First-principles data

Within r²SCAN+rVV10, K2SnS2 in P21/m is found to have a weight loss as sulfur in the first decomposition step of 6.1 %.